Q: What does r2SCAN+rVV10 give for the band of the Si-O stretch of OH bonded to Si (the higher in wavenumber of 2 such; 2 modes per cell) at the reacting site before the step O-H* + O-Hf(C5H5)(NMe2)2* → (O)2Hf(C5H5)(NMe2)* + HNMe2 (earlier: HfCp(NMe2)3 binds at O-H and loses NMe2 as HNMe2) on amorphous SiO₂ with 4.1 OH/nm² (1.5 nm² surface cell) (remark: such values missed their lab check in r2SCAN+rVV10; one small patch, and a learned potential made the glass)?
A: The harmonic wavenumber of the lowest mode in the band is 982 cm-1, the harmonic frequency ω of the band's highest-frequency mode is 1008 cm-1, the harmonic wavenumber ν̃ probed by a surface-normal electric field is 1008 cm-1 and the harmonic vibrational frequency (E ∥ surface) is 990 cm-1.